First-principles data

TaNbW2S4Se4 [P-6m2] by PBE+D3(BJ) (remark: doubtful: the cell and its end members may not have kept one structure) => mixing enthalpy with respect to P-6m2 NbWS2Se2 and P-6m2 TaWS2Se2 -0.068 meV per atom